Calculated properties

Cs₂Cu₂Br₅ (C2/m) / r2SCAN+rVV10 / computed band gap: 0.00 eV
ZrNbC₂ (P4/mmm) / DFT-r2SCAN / minimum niobium–carbon bond distance d_min: 2.29 Å / minimum zirconium–carbon bond distance d_min: 2.29 Å
Y₇Ru₂Te₂ (Imm2) / DFT-r2SCAN / per-atom electron population of the occupied Y(4d) states: 2.0 / Y 4d-band center vs. E_F (occupied states): -1.79 eV / per-atom electron population of the occupied Ru(4d) states: 7.5 / Ru 4d-band center vs. E_F (occupied states): -1.84 eV / per-atom electron population of the occupied Te(5s) states: 1.6 / Te 5s-band center vs. E_F (occupied states): -12.28 eV
Ni₅PdBr₁₂ (C2/m) / r2SCAN+U+rVV10 / energy above the convex hull: 12 meV per atom / mass density: 5.23 g/cm3
ordered RaTe₀.₇₅Se₀.₂₅ (Cmmm) / r2SCAN+rVV10 / cell volume per atom: 45.0 Å^3/atom
Rb₃Bi₃US₈ (R3̄m) / r2SCAN+rVV10 / mean net atomic charge of Rb from Bader analysis: 0.81 e / mean net atomic charge of Bi from Bader analysis: 1.39 e / mean net atomic charge of U from Bader analysis: 2.11 e / mean net atomic charge of S from Bader analysis: -1.09 e
Y₆Bi₃As₂Te (C2/m) / r2SCAN+rVV10 / E_f: -1.44 eV atom⁻¹
Ni₁₃Ga₉ (C2/m) / DFT-r2SCAN / shear elastic modulus: 73.8 GPa / Young's modulus (Y): 194 GPa / Poisson coefficient: 0.32 / mass density: 8.78 g/cm3 / bulk modulus: 175 GPa / Ranganathan–Ostoja-Starzewski anisotropy index: 0.49
LaRuIrSi₂ (I4̄m2), 99Ru Mössbauer spectrum / DFT-r2SCAN / Ru isomer shift δ (vs. Ru metal): -0.35 mm/s / Ru quadrupole coupling constant: 0.02 mm/s / EFG V_zz (Ru): 0.32 ×10²¹ V/m² / electric field gradient asymmetry η at the ruthenium nucleus: 0.00
Cs₂PaI₂Cl₄ (I4/mmm) / r2SCAN+rVV10 / m_n* parallel to the (001) plane: 21 m0 / electron effective mass along c: 3.8 m0
C9H21ClF3N3Si (R3c) / r2SCAN+rVV10 shifted to the HSE06 gap / absorption threshold for vertical transitions at α = 1 μm⁻¹: 6.73 eV / computed absorption onset relative to the band gap: 0.04 eV / absorption threshold for vertical transitions at α = 10 μm⁻¹: 6.87 eV / direct optical absorption coefficient α at λ = 589 nm: 0.00 per μm / theoretical maximum power conversion efficiency of a 0.5 μm thick solar cell from direct absorption: 0.0 %
CaPd₅Ge₂ (Immm) / DFT-r2SCAN / elastic modulus c11: 146 GPa / elastic modulus c12: 93.2 GPa / elastic modulus c13: 95.8 GPa / elastic modulus c22: 225 GPa / elastic modulus c23: 106 GPa / elastic modulus c33: 159 GPa